Relaxed structures from a DFT study of these cases:
- interstitial C in Al5W (P6322)
- interstitial C next to a vacancy of Al in Al5W (P6322)
- the rearranged defect that began as C on W's site in Al5W (P6322)

They can include metastable forms and reference structures, such as a clean host or a free molecule. Learned potentials proposed many of the starting structures, and made any amorphous part.

A periodic cell (Al180CW36), relaxed in r2SCAN:
217
Lattice="14.607 0 0 -7.3035 12.65 0 0 0 17.6692" pbc="T T T"
Al 5.696 1.425 0.001
Al 3.268 2.812 0
Al 5.666 4.222 0
Al 3.261 5.651 -0.001
Al 3.232 8.443 0.002
Al -4.045 9.852 0.001
Al 0.823 9.859 -0.001
Al 3.263 11.229 -0.002
C -0.771 1.353 1.116
Al 4.875 0.003 2.209
Al 2.484 1.421 2.222
Al 7.31 1.406 2.207
Al 12.108 1.358 2.245
W 4.875 2.816 2.212
W 9.775 2.797 2.196
Al -2.428 4.245 2.216
Al 2.46 4.239 2.218
Al 7.314 4.214 2.208
Al 4.879 5.625 2.21
Al 9.747 5.619 2.204
Al 0.005 5.655 2.213
W -2.434 7.033 2.208
W 2.439 7.037 2.212
W 7.31 7.017 2.208
Al -4.867 8.432 2.208
Al -0.001 8.444 2.209
Al 4.866 8.421 2.205
Al -2.436 9.841 2.208
Al 2.427 9.832 2.208
Al 7.294 9.797 2.205
W -0.007 11.246 2.209
W 4.841 11.195 2.234
W -4.881 11.257 2.205
Al 2.421 12.631 2.201
W 0.032 2.862 2.257
Al 7.305 12.517 2.268
Al 1.647 0.017 4.418
Al 6.515 0.003 4.418
Al 4.065 1.425 4.43
Al 8.928 1.418 4.415
Al 1.635 2.805 4.439
Al 6.491 2.794 4.419
Al 11.367 2.796 4.426
Al -0.791 4.245 4.441
Al 4.092 4.221 4.427
Al 8.958 4.21 4.412
Al -3.254 5.647 4.423
Al 1.609 5.637 4.418
Al 6.491 5.635 4.42
Al -0.823 7.028 4.425
Al 4.049 7.005 4.423
Al 8.921 7.008 4.416
Al -3.228 8.437 4.418
Al 1.637 8.429 4.422
Al 6.509 8.42 4.422
Al 4.036 9.831 4.423
Al -5.693 9.861 4.416
Al -0.826 9.861 4.419
Al -3.259 11.231 4.416
Al 1.613 11.224 4.418
Al 6.461 11.195 4.442
Al 4.073 12.631 4.437
Al -0.826 1.432 4.461
Al 4.87 -0.001 6.63
Al 9.733 -0.001 6.633
W 2.432 1.408 6.627
W 7.305 1.406 6.627
W 12.175 1.403 6.637
Al 0.004 2.821 6.645
Al 4.874 2.814 6.631
Al 9.741 2.809 6.625
Al -2.435 4.22 6.639
Al 2.44 4.227 6.636
Al 7.309 4.216 6.627
W 0.001 5.629 6.634
W 4.876 5.622 6.631
W 9.74 5.62 6.624
Al -2.434 7.031 6.63
Al 2.436 7.03 6.63
Al 7.308 7.026 6.628
Al -4.869 8.434 6.625
Al 0.001 8.438 6.632
Al 4.872 8.43 6.63
W -2.435 9.841 6.625
W 2.437 9.839 6.628
W 7.305 9.839 6.628
Al -4.869 11.245 6.626
Al 0 11.245 6.626
Al 4.867 11.237 6.643
Al 7.302 12.648 6.645
Al 3.225 0 8.835
Al 8.093 0.002 8.835
Al 0.823 1.424 8.841
Al 5.69 1.423 8.835
Al 10.559 1.422 8.838
Al -1.612 2.792 8.843
Al 3.256 2.795 8.837
Al 8.125 2.794 8.834
Al 0.794 4.221 8.844
Al 5.663 4.217 8.837
Al 10.529 4.217 8.836
Al -1.612 5.642 8.838
Al 3.258 5.641 8.838
Al 8.125 5.638 8.834
Al -4.048 7.011 8.834
Al 0.822 7.014 8.837
Al 5.692 7.011 8.837
Al -1.643 8.435 8.835
Al 3.228 8.433 8.836
Al 8.097 8.432 8.835
Al -4.049 9.856 8.832
Al 0.822 9.857 8.836
Al 5.692 9.852 8.84
Al -6.482 11.225 8.839
Al -1.614 11.227 8.834
Al 3.255 11.226 8.84
Al 5.66 12.648 8.842
Al 0.001 -0.001 11.045
Al 4.868 0.001 11.042
Al 9.735 -0.001 11.043
Al 2.435 1.407 11.045
Al 7.302 1.406 11.041
Al 12.172 1.404 11.044
W 0.001 2.812 11.047
W 4.868 2.811 11.044
W 9.735 2.812 11.041
Al -2.435 4.218 11.042
Al 2.436 4.217 11.045
Al 7.303 4.216 11.041
Al -0.001 5.625 11.044
Al 4.869 5.621 11.043
Al 9.737 5.623 11.039
W -2.435 7.029 11.041
W 2.433 7.027 11.043
W 7.304 7.027 11.044
Al -4.869 8.433 11.041
Al -0.001 8.435 11.043
Al 4.867 8.431 11.044
Al -2.436 9.84 11.041
Al 2.434 9.836 11.043
Al 7.303 9.837 11.042
W -4.869 11.245 11.044
W -0.002 11.246 11.04
W 4.87 11.241 11.045
Al 6.512 0.001 13.247
Al -0.822 1.427 13.247
Al 8.916 1.422 13.249
Al 6.482 2.795 13.249
Al 11.347 2.794 13.243
Al -0.792 4.221 13.249
Al 8.942 4.219 13.245
Al -3.259 5.648 13.245
Al 1.612 5.642 13.249
Al 6.481 5.635 13.248
Al -0.825 7.016 13.249
Al 8.914 7.014 13.248
Al -3.229 8.438 13.248
Al 6.505 8.428 13.248
Al -0.824 9.856 13.249
Al 8.916 9.852 13.247
Al -3.255 11.228 13.248
Al 1.61 11.223 13.245
Al 6.476 11.222 13.248
Al 4.073 12.643 13.245
Al 1.643 0 13.25
Al 4.049 1.424 13.251
Al 1.612 2.795 13.253
Al 4.077 4.215 13.251
Al 4.046 7.009 13.25
Al 1.64 8.432 13.25
Al 4.046 9.848 13.252
W 12.155 1.401 15.434
Al 9.732 2.815 15.447
Al -2.445 4.234 15.431
W 7.297 9.816 15.448
Al 2.426 12.643 15.443
Al 7.294 12.636 15.441
Al 4.874 0.002 15.453
W 2.439 1.405 15.459
W 7.299 1.408 15.456
Al -0.002 2.823 15.467
Al 4.872 2.813 15.459
Al 2.437 4.226 15.452
Al 7.302 4.217 15.455
W -0.002 5.641 15.451
W 4.87 5.618 15.458
W 9.73 5.627 15.452
Al -2.438 7.035 15.456
Al 2.434 7.032 15.458
Al 7.301 7.023 15.457
Al -0.002 8.437 15.456
Al 4.865 8.426 15.461
Al 9.735 8.431 15.454
W -2.439 9.842 15.461
W 2.428 9.835 15.458
Al -4.865 11.236 15.452
Al -0.003 11.244 15.457
Al 4.862 11.231 15.45
Al 0.892 1.449 17.637
Al 10.528 1.414 17.632
Al -1.611 2.804 17.611
Al 8.142 11.18 17.647
Al 12.968 0 17.652
Al 8.128 2.795 17.666
Al 10.537 4.219 17.654
Al 0.801 4.252 17.666
Al -1.611 5.639 17.662
Al 8.128 5.637 17.664
Al -4.047 7.011 17.666
Al 0.824 7.026 17.665
Al 5.693 7.016 17.663
Al -1.64 8.433 17.667
Al 8.094 8.417 17.66
Al 5.69 9.87 17.667
Al -1.613 11.227 17.667
Al -4.066 12.642 17.658
Al 0.791 12.648 17.662

A periodic cell (Al179CW36), relaxed in r2SCAN:
216
Lattice="14.607 0 0 -7.3035 12.65 0 0 0 17.6692" pbc="T T T"
Al 8.098 0 -0.001
Al 12.97 0.002 0.003
Al 0.821 1.415 0.003
Al 5.69 1.417 0.003
Al 3.251 2.787 0.004
Al 5.66 4.215 -0.002
Al 3.254 5.637 0
Al 8.121 5.64 -0.001
Al -4.052 7.017 0.004
Al 0.818 7.012 0
Al 5.688 7.013 0.001
Al -1.643 8.437 0.002
Al 3.228 8.434 -0.001
Al 8.093 8.442 0.008
Al -4.051 9.855 0.005
Al 0.821 9.853 -0.001
Al 5.691 9.856 0
Al -1.614 11.229 0
Al 3.258 11.229 -0.001
Al 8.121 11.231 0.006
Al -4.075 12.647 0.002
Al 9.739 0.001 2.206
Al 2.424 1.385 2.218
Al 7.305 1.404 2.206
Al 12.18 1.406 2.207
W -0.001 2.818 2.19
W 4.869 2.808 2.206
W 9.732 2.815 2.196
Al -2.435 4.22 2.196
Al 2.435 4.215 2.206
Al 7.299 4.216 2.204
Al -0.003 5.62 2.21
Al 4.867 5.621 2.206
Al 9.733 5.628 2.205
W -2.434 7.029 2.207
W 2.428 7.028 2.204
W 7.301 7.03 2.209
Al -0.005 8.432 2.21
Al 4.866 8.432 2.208
Al 9.728 8.441 2.222
Al -2.441 9.843 2.212
Al 2.432 9.836 2.207
Al 7.291 9.858 2.226
W -4.875 11.245 2.217
W -0.002 11.24 2.204
W 4.867 11.241 2.208
Al -2.436 12.644 2.217
Al 7.303 12.646 2.238
Al -0.796 1.408 4.429
Al 4.062 1.413 4.41
Al 8.932 1.422 4.419
Al 1.63 2.768 4.399
Al 6.492 2.793 4.412
Al 11.336 2.807 4.39
Al -0.798 4.191 4.412
Al 4.076 4.209 4.414
Al 8.936 4.227 4.407
Al 1.608 5.624 4.417
Al 6.479 5.639 4.413
Al 11.343 5.647 4.407
Al -0.824 7 4.42
Al 4.04 7.006 4.411
Al 8.91 7.024 4.42
Al -3.237 8.437 4.418
Al 1.638 8.429 4.415
Al 6.498 8.433 4.413
Al 4.053 9.85 4.409
Al -0.832 9.852 4.415
Al 8.897 9.873 4.435
Al -3.285 11.238 4.433
Al 1.609 11.219 4.409
Al -0.791 12.646 4.415
Al 4.088 12.636 4.407
Al 1.586 0 4.505
Al 6.491 11.28 4.51
W 7.298 1.403 6.623
W 12.128 1.426 6.604
W 2.536 1.452 6.615
Al 0.112 2.835 6.576
Al 4.88 2.811 6.626
Al 9.7 2.835 6.622
Al 2.468 4.225 6.63
Al 7.294 4.222 6.623
Al 12.142 4.239 6.608
W -0.006 5.59 6.636
W 4.873 5.623 6.624
W 9.734 5.625 6.625
Al -2.439 7.028 6.627
Al 2.43 7.023 6.626
Al 7.302 7.028 6.626
Al -4.872 8.439 6.626
Al -0.006 8.428 6.624
Al 4.864 8.417 6.623
W -2.44 9.836 6.626
W 2.432 9.836 6.622
W 7.293 9.75 6.63
Al -0.009 11.238 6.624
Al 4.874 11.207 6.611
Al -4.94 11.286 6.634
Al -2.433 12.646 6.628
Al 2.413 12.63 6.617
C -0.795 1.382 7.643
Al 3.204 0.004 8.826
Al 0.802 1.387 8.78
Al 5.675 1.418 8.83
Al 10.537 1.417 8.831
Al 3.252 2.799 8.842
Al 8.116 2.793 8.837
Al 5.661 4.215 8.837
Al 10.529 4.214 8.838
Al -1.616 5.641 8.843
Al 3.26 5.643 8.842
Al 8.126 5.631 8.836
Al -4.045 7.011 8.836
Al 0.821 7.012 8.836
Al 5.694 7.013 8.835
Al -1.646 8.439 8.838
Al 3.228 8.429 8.834
Al 8.108 8.418 8.84
Al 5.705 9.836 8.834
Al -4.054 9.866 8.826
Al 0.821 9.856 8.833
Al -6.476 11.218 8.786
Al -1.622 11.231 8.838
Al 3.264 11.23 8.826
Al 0.785 12.647 8.834
Al 5.705 12.558 8.78
Al -1.617 2.833 8.888
Al 0.822 4.235 8.86
Al 4.872 0.001 11.034
Al 2.436 1.401 11.041
Al 7.302 1.404 11.043
Al 12.184 1.392 11.016
W 4.876 2.813 11.047
W 9.733 2.814 11.046
Al 7.304 4.216 11.045
Al 4.874 5.623 11.046
Al 9.737 5.626 11.046
W -2.431 7.031 11.048
W 7.306 7.029 11.045
Al -4.861 8.434 11.041
Al 0.002 8.434 11.045
Al 4.87 8.429 11.042
Al -2.434 9.838 11.043
Al 2.436 9.839 11.041
Al 7.317 9.841 11.038
W -4.851 11.238 11.048
W 0.005 11.239 11.046
W 4.873 11.24 11.035
Al -7.282 12.647 11.025
Al 2.433 12.646 11.043
W 0.016 2.819 11.053
Al -2.438 4.228 11.072
Al 2.444 4.221 11.054
Al 0.004 5.627 11.052
W 2.434 7.033 11.051
Al 1.645 0.001 13.25
Al 6.511 0.001 13.249
Al 11.384 0.001 13.244
Al -0.818 1.419 13.245
Al 4.05 1.418 13.248
Al 11.355 2.787 13.245
Al 6.512 8.438 13.25
Al 4.051 9.855 13.249
Al 6.487 11.231 13.245
Al 8.918 1.422 13.25
Al 1.622 2.794 13.255
Al 6.485 2.794 13.253
Al -0.786 4.215 13.258
Al 4.081 4.218 13.257
Al 8.947 4.219 13.252
Al -3.256 5.643 13.258
Al 1.617 5.638 13.256
Al 6.487 5.64 13.254
Al -0.818 7.013 13.256
Al 4.051 7.013 13.254
Al 8.918 7.015 13.254
Al -3.228 8.435 13.254
Al 1.643 8.436 13.253
Al -5.686 9.853 13.253
Al -0.819 9.853 13.253
Al -3.25 11.231 13.253
Al 1.616 11.228 13.252
Al 4.87 0.001 15.46
Al 9.741 -0.001 15.46
W 2.437 1.403 15.461
W 7.306 1.405 15.46
W 12.172 1.405 15.455
Al 0.003 2.806 15.457
Al 4.87 2.808 15.463
Al 9.74 2.812 15.458
Al -2.434 4.216 15.46
Al 2.438 4.216 15.464
Al 7.304 4.218 15.461
W 0.002 5.623 15.463
W 4.87 5.625 15.462
W 9.738 5.624 15.462
Al -2.435 7.03 15.464
Al 2.436 7.028 15.462
Al 7.304 7.032 15.462
Al -4.87 8.435 15.465
Al 0.001 8.434 15.462
Al 4.871 8.436 15.46
W -2.433 9.839 15.46
W 2.436 9.839 15.459
W 7.305 9.839 15.459
Al -4.869 11.245 15.463
Al 0.001 11.245 15.461
Al 4.872 11.246 15.457
Al -7.302 12.649 15.46
Al 10.562 1.422 17.666
Al 8.123 2.795 17.666
Al 12.993 2.793 17.662
Al 0.794 4.216 17.666
Al 10.528 4.22 17.666
Al -1.614 5.64 17.666

A periodic cell (Al179CW36), relaxed in r2SCAN:
216
Lattice="14.607 0 0 -7.3035 12.65 0 0 0 17.6692" pbc="T T T"
Al 3.229 0.003 -0.001
Al 8.101 0.004 -0.001
Al 12.968 0 0.008
Al 0.823 1.423 0.005
Al 10.571 1.422 0.011
Al -1.611 2.795 0.014
Al 3.254 2.798 0.002
Al 8.129 2.796 -0.001
Al 0.798 4.22 0.007
Al 10.541 4.219 0.008
Al -1.609 5.641 0.001
Al 3.255 5.633 0.001
Al 8.128 5.638 -0.002
Al 0.818 7.01 0.005
Al 5.69 7.009 -0.001
Al 3.227 8.43 -0.001
Al -4.048 9.857 -0.002
Al 5.692 9.851 -0.001
Al -6.484 11.229 0.003
Al 3.257 11.226 -0.001
Al 0 0 2.219
Al 4.874 0.001 2.206
Al 2.442 1.409 2.208
Al 7.307 1.406 2.206
Al 12.193 1.402 2.249
W 0.015 2.814 2.221
W 4.88 2.811 2.203
W 9.739 2.815 2.209
Al -2.41 4.23 2.232
Al 2.434 4.211 2.228
Al 7.301 4.218 2.202
Al -0.002 5.623 2.218
Al 4.867 5.618 2.208
Al 9.742 5.63 2.206
W -2.431 7.046 2.197
W 2.436 7.027 2.21
W 7.307 7.027 2.209
Al -4.87 8.437 2.204
Al 0.004 8.438 2.21
Al 4.869 8.427 2.207
Al -2.431 9.846 2.203
Al 2.433 9.835 2.207
Al 7.304 9.838 2.208
W -4.863 11.244 2.207
W 4.869 11.229 2.202
W 0.003 11.25 2.2
Al 2.44 12.647 2.205
Al 1.652 0.005 4.423
Al 4.068 1.418 4.411
Al 8.915 1.412 4.415
Al 6.482 2.796 4.416
Al 11.292 2.814 4.41
Al 4.064 4.209 4.427
Al 8.93 4.231 4.409
Al 1.603 5.636 4.433
Al 6.474 5.641 4.415
Al -3.26 5.684 4.41
Al -0.83 7.011 4.409
Al 4.041 7.004 4.417
Al 8.913 7.018 4.42
Al 1.632 8.42 4.423
Al 6.507 8.44 4.415
Al -3.23 8.456 4.404
Al 4.044 9.843 4.413
Al -5.692 9.861 4.415
Al -0.821 9.853 4.408
Al -3.254 11.237 4.415
Al 1.611 11.218 4.412
Al 6.481 11.243 4.421
Al -0.793 12.645 4.414
Al 4.077 12.625 4.419
Al -0.768 1.455 4.466
Al 1.632 2.781 4.45
Al -0.766 4.182 4.509
C -1.633 2.859 5.663
Al 0.021 0.017 6.635
Al 4.865 0 6.626
W 2.499 1.359 6.616
W 7.298 1.404 6.628
Al 4.857 2.811 6.622
Al 9.676 2.797 6.642
Al 2.335 4.162 6.613
Al 7.287 4.216 6.627
W 4.86 5.615 6.625
W 9.745 5.613 6.625
W 0.011 5.751 6.644
Al 2.439 7.031 6.626
Al 7.298 7.027 6.625
Al -2.428 7.089 6.623
Al 4.867 8.423 6.625
Al 9.734 8.437 6.624
Al 0.006 8.452 6.626
W -2.439 9.847 6.626
W 2.433 9.836 6.628
W 7.305 9.84 6.625
Al -4.863 11.241 6.625
Al -0.011 11.242 6.627
Al 4.872 11.208 6.628
Al 2.395 12.629 6.626
W 12.11 1.36 6.652
Al -2.415 4.38 6.712
Al 0.799 1.454 8.741
Al 0.756 4.188 8.748
Al 5.67 1.421 8.831
Al 3.241 2.79 8.812
Al 13 2.778 8.828
Al 5.645 4.215 8.834
Al 10.517 4.193 8.831
Al 3.229 5.63 8.815
Al 8.121 5.637 8.831
Al -4.044 7.005 8.832
Al 0.84 7.042 8.842
Al 5.683 7.003 8.835
Al -1.63 8.445 8.84
Al 3.235 8.44 8.839
Al 8.095 8.43 8.834
Al -4.047 9.85 8.839
Al 5.696 9.846 8.841
Al 0.823 9.865 8.843
Al -6.475 11.23 8.832
Al -1.619 11.231 8.842
Al 3.265 11.24 8.829
Al -4.079 12.64 8.836
Al 0.774 12.648 8.847
Al 5.665 12.633 8.837
Al 10.526 1.413 8.854
Al 8.098 2.793 8.85
Al -1.571 5.678 8.852
Al 0.012 0.011 11.012
Al 4.864 0 11.043
Al 2.423 1.404 11.023
Al 7.294 1.403 11.048
Al 12.172 1.399 11.046
W -0.004 2.809 11.019
W 4.863 2.81 11.04
W 9.735 2.81 11.046
Al 2.419 4.216 11
Al 7.296 4.219 11.045
Al 0.017 5.616 11.037
Al 4.858 5.621 11.038
Al 9.737 5.618 11.043
W -2.434 7.019 11.04
W 2.439 7.033 11.048
W 7.304 7.025 11.043
Al 0.002 8.435 11.045
Al 4.871 8.431 11.047
Al 9.738 8.428 11.041
Al -2.434 9.837 11.048
Al 2.437 9.841 11.047
Al 7.307 9.841 11.044
W -4.866 11.237 11.047
W 4.87 11.241 11.049
Al 12.174 4.21 11.052
W -0.004 11.244 11.054
Al 2.429 12.641 11.052
Al 1.64 0.002 13.244
Al -0.817 1.42 13.244
Al 4.042 1.422 13.245
Al 1.616 2.798 13.236
Al -0.788 4.214 13.247
Al 4.067 4.217 13.242
Al 1.619 5.637 13.248
Al 6.479 5.638 13.25
Al -0.816 7.008 13.248
Al 6.49 11.233 13.246
Al 6.507 0 13.256
Al 11.383 -0.001 13.257
Al 8.915 1.421 13.255
Al 6.478 2.796 13.252
Al 11.352 2.792 13.254
Al 8.945 4.216 13.254
Al -3.253 5.637 13.253
Al 4.049 7.012 13.253
Al 8.918 7.009 13.251
Al -3.226 8.431 13.252
Al 1.643 8.435 13.253
Al 6.513 8.435 13.252
Al -5.688 9.854 13.253
Al -0.821 9.853 13.255
Al 4.051 9.855 13.254
Al -3.254 11.229 13.252
Al 1.614 11.228 13.257
Al 0.002 0.002 15.459
Al 4.867 0.003 15.459
Al 9.742 0.003 15.464
W 2.435 1.407 15.457
W 7.305 1.407 15.46
W 12.176 1.407 15.465
Al 0.002 2.812 15.463
Al 4.866 2.813 15.456
Al 9.742 2.811 15.466
Al -2.429 4.215 15.465
Al 2.434 4.215 15.458
Al 7.305 4.216 15.46
W 0.001 5.621 15.458
W 4.87 5.621 15.457
W 9.742 5.621 15.462
Al -2.431 7.027 15.459
Al 2.435 7.026 15.461
Al 7.305 7.027 15.46
Al -4.868 8.434 15.46
Al 0.003 8.431 15.46
Al 4.87 8.432 15.461
W -2.434 9.84 15.461
W 2.437 9.84 15.461
W 7.305 9.84 15.46
Al -4.871 11.247 15.46
Al 0.002 11.246 15.461
Al 4.875 11.246 15.461
Al 5.693 1.422 17.666
Al 5.662 4.217 17.664
Al -4.046 7.015 17.665
Al -1.637 8.439 17.666
Al 8.097 8.433 17.667
Al 0.823 9.855 17.667
Al -1.611 11.234 17.664

A periodic cell (Al179CW36), relaxed in r2SCAN:
216
Lattice="14.607 0 0 -7.3035 12.65 0 0 0 17.6692" pbc="T T T"
Al 8.095 -0.001 0.005
Al 5.684 1.421 0.003
Al 10.57 1.424 0.007
Al -1.499 2.709 0.022
Al 8.124 2.795 0.002
Al 0.797 4.104 0.02
Al 5.651 4.215 0
Al 10.553 4.201 0.005
Al -1.603 5.615 0.009
Al 3.245 5.627 0.004
Al 8.13 5.639 0.003
Al 0.823 6.979 0.008
Al 5.689 7.011 0
Al 10.562 7.003 0.008
Al -1.643 8.429 0.005
Al 3.227 8.431 0.006
Al 8.092 8.454 0.002
Al -4.047 9.834 0.027
Al 0.816 9.847 0.008
Al 5.703 9.862 0.002
Al -1.628 11.236 0.015
Al 3.247 11.22 0.011
Al 5.622 12.634 0.019
Al 3.203 0.036 0.063
Al 0.009 0.077 2.143
Al 4.861 0.009 2.23
Al 9.736 0 2.215
Al 2.349 1.438 2.159
Al 7.304 1.405 2.21
Al 12.177 1.409 2.216
W 4.871 2.817 2.208
W 9.733 2.809 2.213
Al -2.433 4.212 2.203
Al 2.419 4.212 2.213
Al 7.298 4.219 2.207
Al 0 5.617 2.211
Al 4.864 5.622 2.208
Al 9.739 5.618 2.21
W -2.435 7.03 2.216
W 2.43 7.029 2.215
W 7.303 7.027 2.208
Al -0.001 8.427 2.21
Al 4.867 8.43 2.207
Al 9.731 8.43 2.219
Al -2.434 9.839 2.219
Al 2.43 9.837 2.212
Al 7.299 9.864 2.206
W -4.869 11.243 2.224
W 0.001 11.241 2.215
W 4.849 11.231 2.224
W -0.027 2.856 2.283
Al 1.631 0.011 4.41
Al 6.509 0.005 4.417
Al 11.374 0.002 4.422
Al 4.019 1.425 4.393
Al 8.916 1.423 4.421
Al 13.779 1.421 4.427
Al 1.61 2.805 4.433
Al 6.477 2.793 4.416
Al 11.355 2.799 4.418
Al -0.805 4.229 4.432
Al 4.072 4.222 4.417
Al 8.941 4.216 4.42
Al 1.608 5.635 4.417
Al 6.479 5.642 4.417
Al 11.346 5.638 4.42
Al -0.822 7.015 4.421
Al 4.047 7.011 4.419
Al 8.914 7.01 4.419
Al -3.231 8.435 4.421
Al 1.639 8.434 4.421
Al 6.508 8.445 4.408
Al -0.822 9.854 4.42
Al 4.049 9.853 4.421
Al 8.911 9.856 4.419
Al -3.259 11.228 4.422
Al 1.613 11.23 4.419
Al 6.493 11.245 4.396
Al -0.002 0.002 6.615
Al 4.868 0.006 6.616
Al 9.737 0.001 6.626
W 2.434 1.409 6.625
W 7.302 1.406 6.628
W 12.168 1.407 6.63
Al -0.004 2.815 6.634
Al 4.868 2.809 6.619
Al 9.737 2.813 6.628
Al 2.434 4.223 6.625
Al 7.302 4.218 6.624
Al 12.167 4.219 6.626
W 0 5.626 6.631
W 4.87 5.624 6.629
W 9.735 5.625 6.631
Al -2.436 7.029 6.629
Al 2.434 7.03 6.627
Al 7.299 7.03 6.624
Al -0.001 8.435 6.626
Al 4.87 8.434 6.622
Al 9.736 8.434 6.624
W -2.434 9.84 6.629
W 2.433 9.841 6.627
W 7.3 9.841 6.623
Al -4.872 11.248 6.62
Al -0.001 11.247 6.627
Al 4.871 11.245 6.623
Al 3.229 0 8.822
Al 12.964 0 8.83
Al 0.821 1.423 8.829
Al 5.693 1.424 8.828
Al 10.559 1.422 8.838
Al -1.615 2.796 8.837
Al 3.259 2.8 8.825
Al 8.126 2.797 8.834
Al 0.794 4.218 8.835
Al 5.665 4.218 8.83
Al 10.532 4.218 8.838
Al -1.614 5.638 8.837
Al 3.257 5.643 8.833
Al 8.124 5.641 8.834
Al -4.046 7.011 8.835
Al 0.82 7.014 8.836
Al 5.689 7.014 8.836
Al -1.641 8.433 8.835
Al 3.228 8.435 8.833
Al 8.095 8.434 8.83
Al -4.048 9.855 8.829
Al 0.821 9.855 8.836
Al 5.686 9.856 8.831
Al -6.483 11.228 8.825
Al -1.612 11.229 8.83
Al 3.256 11.23 8.834
Al 0.794 12.649 8.835
Al 9.741 -0.001 11.046
Al 2.445 1.412 11.023
Al 7.309 1.406 11.039
Al 12.175 1.407 11.045
W 0.003 2.809 11.042
W 4.879 2.817 11.031
W 9.742 2.811 11.047
Al -2.431 4.217 11.05
Al 2.442 4.225 11.034
Al 7.309 4.221 11.038
Al -0.001 5.623 11.046
Al 4.871 5.622 11.041
Al 9.743 5.621 11.046
W -2.433 7.027 11.045
W 2.433 7.031 11.04
W 7.305 7.03 11.043
Al -4.865 8.428 11.037
Al -0.001 8.434 11.045
Al 4.867 8.433 11.044
Al -2.433 9.838 11.043
Al 2.434 9.84 11.044
Al 7.3 9.838 11.033
W -4.866 11.243 11.026
W 0.001 11.244 11.044
W 4.873 11.247 11.048
Al -2.427 12.648 11.027
Al 7.302 12.648 11.021
Al 6.521 -0.001 13.246
Al 4.085 1.427 13.218
Al 1.611 2.813 13.224
Al 6.503 2.8 13.243
Al 1.614 5.646 13.249
Al 6.48 5.631 13.249
Al 4.043 7.005 13.249
Al 6.499 8.415 13.248
Al 8.908 9.841 13.23
Al -3.256 11.236 13.241
Al -5.648 12.645 13.199
Al -0.804 1.427 13.253
Al 8.927 1.421 13.254
Al 11.358 2.798 13.261
Al -0.791 4.215 13.261
Al 4.072 4.201 13.258
Al 8.953 4.214 13.254
Al -3.245 5.634 13.262
Al -0.821 7.009 13.255
Al 8.917 7.006 13.252
Al -3.23 8.433 13.256
Al 1.638 8.436 13.252
Al 4.044 9.845 13.25
Al -0.825 9.855 13.258
Al 1.613 11.228 13.255
Al 6.476 11.21 13.251
Al 4.081 12.649 13.257
W 2.472 1.41 15.391
W 7.285 9.794 15.437
Al -4.869 11.145 15.419
Al 4.897 0.012 15.454
Al 9.738 -0.001 15.469
W 7.312 1.404 15.459
W 12.188 1.4 15.464
Al 0.016 2.813 15.475
Al 4.905 2.825 15.452
Al 9.744 2.81 15.466
Al -2.415 4.2 15.491
Al 2.425 4.227 15.468
Al 7.314 4.22 15.465
W 0.006 5.622 15.464
W 4.869 5.626 15.456
W 9.744 5.614 15.462
Al -2.432 7.021 15.468
Al 2.431 7.027 15.464
Al 7.302 7.017 15.464
Al 0 8.429 15.471
Al 4.861 8.421 15.465
Al 9.732 8.403 15.471
W 2.425 9.837 15.462
W -2.455 9.853 15.469
Al -0.004 11.243 15.468
Al 4.84 11.213 15.466
Al 7.176 12.626 15.469
C 1.582 0.071 16.52
Al 3.231 2.796 17.656
Al -6.478 11.295 17.653
